DFT results

non-crystalline Ga-Zn oxide of metal composition Ga:Zn = 1:1, O atom (neighbours Ga at 1.85 Å (which has 4 O), Zn at 1.87 Å (4 O), Zn at 1.94 Å (4 O); 2.51 Å from the defect) at interstitial H (charge 0; as H on metal; nearest metals Zn at 1.8 Å, Zn at 1.9 Å, Zn at 3.0 Å, Ga at 3.2 Å and Zn at 3.3 Å)
functional: HSE06 on r²SCAN geometries
remark: a learned potential made the glass; the structure isn't a minimum in HSE06; this form is never the stable one in HSE06
one-third of the trace of the ¹⁷O hyperfine tensor: -24.9 MHz
principal ¹⁷O hyperfine coupling constant of smallest magnitude: -3.9 MHz
intermediate-magnitude principal component of the oxygen-17 hyperfine interaction: -4.3 MHz
¹⁷O HFC tensor principal value of greatest magnitude: -66.5 MHz

low-density amorphous InGaZnO4 (5.24 g/cm³), O atom (neighbours Ga at 1.83 Å (which has 3 O), In at 2.15 Å (5 O), In at 2.17 Å (5 O); 2.78 Å from the defect) at an O vacancy (charge +1; the missing O was bonded to 2 Ga and 2 Zn; nearest metals Ga at 1.7 Å, Zn at 2.1 Å, Zn at 2.3 Å, Ga at 2.6 Å and Zn at 3.5 Å)
functional: r2SCAN
remark: not checked against measurements; a learned potential made the glass; the structure isn't a minimum in HSE06; this form is never the stable one in HSE06
one-third of the trace of the ¹⁷O hyperfine tensor: -64.5 MHz
principal ¹⁷O hyperfine coupling constant of smallest magnitude: -53.8 MHz
intermediate-magnitude principal component of the oxygen-17 hyperfine interaction: -54.3 MHz
¹⁷O HFC tensor principal value of greatest magnitude: -85.6 MHz

a-In–Ga–Zn–O with cation ratio In:Ga:Zn = 2:1:1, O atom (neighbours Zn at 1.90 Å (which has 3 O), In at 2.10 Å (4 O), Ga at 2.16 Å (4 O), In at 2.37 Å (6 O); 2.61 Å from the defect) at an O vacancy (charge +1; the missing O was bonded to 1 In, 1 Ga and 1 Zn; nearest metals Ga at 1.8 Å, In at 2.3 Å, Zn at 2.6 Å, Ga at 3.4 Å and Zn at 3.5 Å)
functional: r2SCAN
remark: not checked against measurements; a learned potential made the glass; it may ionize in a larger cell; this form is never the stable one in HSE06
one-third of the trace of the ¹⁷O hyperfine tensor: -122 MHz
principal ¹⁷O hyperfine coupling constant of smallest magnitude: -106 MHz
intermediate-magnitude principal component of the oxygen-17 hyperfine interaction: -107 MHz
¹⁷O HFC tensor principal value of greatest magnitude: -154 MHz

a-In–Ga–Zn–O with cation ratio In:Ga:Zn = 3:1:1, O atom (neighbours In at 2.03 Å (which has 4 O), In at 2.08 Å (4 O), In at 2.16 Å (6 O); 3.47 Å from the defect) at an O vacancy (charge +1; the missing O was bonded to 3 In and 1 Ga; nearest metals Ga at 1.7 Å, In at 2.2 Å, In at 2.5 Å, In at 2.9 Å and In at 3.4 Å)
functional: r2SCAN
remark: not checked against measurements; a learned potential made the glass; this form is never the stable one in HSE06
one-third of the trace of the ¹⁷O hyperfine tensor: -52.3 MHz
principal ¹⁷O hyperfine coupling constant of smallest magnitude: -40.3 MHz
intermediate-magnitude principal component of the oxygen-17 hyperfine interaction: -40.6 MHz
¹⁷O HFC tensor principal value of greatest magnitude: -76.2 MHz

a-In–Ga–Zn–O with cation ratio In:Ga:Zn = 1:3:6, O atom (neighbours Zn at 1.86 Å (which has 3 O), Zn at 1.88 Å (3 O), Zn at 1.97 Å (4 O); 2.98 Å from the defect) at an O vacancy (charge +1; the missing O was bonded to 4 Zn; nearest metals Zn at 1.9 Å, Zn at 2.0 Å, Zn at 2.3 Å, Zn at 2.5 Å and Zn at 2.6 Å)
functional: r2SCAN
remark: not checked against measurements; a learned potential made the glass; it may ionize in a larger cell; this form is never the stable one in HSE06
one-third of the trace of the ¹⁷O hyperfine tensor: -59.5 MHz
principal ¹⁷O hyperfine coupling constant of smallest magnitude: -53.3 MHz
intermediate-magnitude principal component of the oxygen-17 hyperfine interaction: -53.8 MHz
¹⁷O HFC tensor principal value of greatest magnitude: -71.3 MHz

a-In–Ga–Zn–O with cation ratio In:Ga:Zn = 1:1:2, O atom (neighbours Ga at 1.82 Å (which has 3 O), Zn at 1.96 Å (4 O), In at 2.02 Å (4 O); 2.8 Å from the defect) at an O vacancy holding one H (charge 0; as H on metal; the missing O was bonded to 2 Ga and 1 Zn; nearest metals Ga at 1.9 Å, Zn at 2.5 Å, Ga at 2.7 Å, Zn at 3.1 Å and Zn at 3.2 Å)
functional: r2SCAN
remark: not checked against measurements; a learned potential made the glass; this form is never the stable one in HSE06
one-third of the trace of the ¹⁷O hyperfine tensor: -44.1 MHz
principal ¹⁷O hyperfine coupling constant of smallest magnitude: -33.6 MHz
intermediate-magnitude principal component of the oxygen-17 hyperfine interaction: -34.3 MHz
¹⁷O HFC tensor principal value of greatest magnitude: -64.5 MHz

amorphous In-Ga-Zn oxide (In:Ga:Zn = 5:1:3), O atom (neighbours Zn at 2.02 Å (which has 5 O), In at 2.15 Å (6 O), In at 2.22 Å (6 O), In at 2.22 Å (6 O); 2.43 Å from the defect) at interstitial H (charge 0; as H on metal; nearest metals Zn at 1.7 Å, In at 2.7 Å, In at 2.9 Å, Zn at 2.9 Å and In at 3.5 Å)
functional: LAK on r²SCAN geometries
remark: a learned potential made the glass; the structure isn't a minimum in HSE06; this form is never the stable one in HSE06
one-third of the trace of the ¹⁷O hyperfine tensor: -48.7 MHz
principal ¹⁷O hyperfine coupling constant of smallest magnitude: -30.2 MHz
intermediate-magnitude principal component of the oxygen-17 hyperfine interaction: -30.6 MHz
¹⁷O HFC tensor principal value of greatest magnitude: -85.3 MHz

amorphous Ga2O3, O atom (neighbours Ga at 1.91 Å (which has 4 O), Ga at 1.94 Å (5 O), Ga at 1.96 Å (4 O); 2.39 Å from the defect) at an O vacancy (charge +1; the missing O was bonded to 2 Ga; nearest metals Ga at 1.7 Å, Ga at 1.9 Å, Ga at 3.0 Å, Ga at 3.5 Å and Ga at 3.6 Å)
functional: LAK on r²SCAN geometries
remark: not checked against measurements; a learned potential made the glass; this form is never the stable one in HSE06
one-third of the trace of the ¹⁷O hyperfine tensor: -36.6 MHz
principal ¹⁷O hyperfine coupling constant of smallest magnitude: -23.1 MHz
intermediate-magnitude principal component of the oxygen-17 hyperfine interaction: -23.2 MHz
¹⁷O HFC tensor principal value of greatest magnitude: -63.5 MHz

a-In–Ga–Zn–O with cation ratio In:Ga:Zn = 1:1:4, O atom (neighbours Ga at 1.83 Å (which has 4 O), Zn at 1.95 Å (4 O), Zn at 2.11 Å (5 O); 2.41 Å from the defect) with the most spin in its sphere at interstitial H (charge 0; as H on metal; nearest metals Zn at 1.7 Å, Zn at 1.8 Å, Ga at 3.1 Å, Ga at 3.2 Å and Zn at 3.7 Å)
functional: LAK on r²SCAN geometries
remark: a learned potential made the glass; the structure isn't a minimum in HSE06; this form is never the stable one in HSE06
one-third of the trace of the ¹⁷O hyperfine tensor: -44.0 MHz
principal ¹⁷O hyperfine coupling constant of smallest magnitude: -11.0 MHz
intermediate-magnitude principal component of the oxygen-17 hyperfine interaction: -12.0 MHz
¹⁷O HFC tensor principal value of greatest magnitude: -110 MHz

amorphous Ga-Zn oxide (Ga:Zn = 5:1), O atom (neighbours Ga at 1.84 Å (which has 5 O), Ga at 1.89 Å (3 O), Zn at 1.97 Å (5 O); 3.1 Å from the defect) at an O vacancy holding one H (charge 0; as H on metal; the missing O was bonded to 2 Ga and 1 Zn; nearest metals Ga at 1.9 Å, Ga at 2.0 Å, Zn at 2.3 Å, Ga at 3.2 Å and Ga at 3.3 Å)
functional: HSE06 on r²SCAN geometries
remark: not checked against measurements; a learned potential made the glass; it may ionize in a larger cell; this form is never the stable one in HSE06
one-third of the trace of the ¹⁷O hyperfine tensor: -66.8 MHz
principal ¹⁷O hyperfine coupling constant of smallest magnitude: -56.6 MHz
intermediate-magnitude principal component of the oxygen-17 hyperfine interaction: -57.1 MHz
¹⁷O HFC tensor principal value of greatest magnitude: -86.6 MHz

a-In–Ga–Zn–O with cation ratio In:Ga:Zn = 2:1:3, O atom (neighbours Zn at 1.89 Å (which has 3 O), Zn at 1.91 Å (4 O), Zn at 2.06 Å (4 O), Zn at 2.21 Å (5 O); 5.06 Å from the defect) at an O vacancy (charge +1; the missing O was bonded to 3 In and 1 Zn; nearest metals In at 2.3 Å, In at 2.4 Å, Zn at 2.5 Å, In at 2.8 Å and Ga at 3.0 Å)
functional: r2SCAN
remark: not checked against measurements; a learned potential made the glass; this form is never the stable one in HSE06
one-third of the trace of the ¹⁷O hyperfine tensor: -23.4 MHz
principal ¹⁷O hyperfine coupling constant of smallest magnitude: -11.2 MHz
intermediate-magnitude principal component of the oxygen-17 hyperfine interaction: -11.4 MHz
¹⁷O HFC tensor principal value of greatest magnitude: -47.5 MHz

a-In–Ga–Zn–O with cation ratio In:Ga:Zn = 1:4:1, O atom (neighbours Ga at 1.86 Å (which has 5 O), Ga at 1.88 Å (3 O), In at 2.08 Å (5 O); 3.38 Å from the defect) at an O vacancy holding one H (charge 0; as H on metal; the missing O was bonded to 1 In, 1 Ga and 1 Zn; nearest metals Ga at 1.7 Å, In at 1.8 Å, Zn at 2.1 Å, Ga at 3.5 Å and Zn at 3.6 Å)
functional: r2SCAN
remark: not checked against measurements; a learned potential made the glass; it may ionize in a larger cell; this form is never the stable one in HSE06
one-third of the trace of the ¹⁷O hyperfine tensor: -43.4 MHz
principal ¹⁷O hyperfine coupling constant of smallest magnitude: -35.5 MHz
intermediate-magnitude principal component of the oxygen-17 hyperfine interaction: -35.7 MHz
¹⁷O HFC tensor principal value of greatest magnitude: -58.9 MHz